When substitutional Sn on the Al site (site 2 of 4) in Al8WHf3 (#160) (sublattice concentration 1/32) is calculated with r²SCAN, the substitution energy is 1.72 eV.

We ran AM05 on substitutional Zn on the In site in In2MgSr2 (#127) (sublattice concentration 1/12) (remark: doubtful: it includes the strain energy of another functional's geometry) and found that its substitution energy is 0.87 eV.

We ran r²SCAN on substitutional W on the Cu site in Cu3AsS4 (#215) (sublattice concentration 1/12) and found that its substitution energy is 0.25 eV.

We ran PET-OMat-S (machine-learned potential) on Zn substituting for Cu in RhCuSe4 (P2/m) (1 in 4) and found that its substitution energy is -0.26 eV.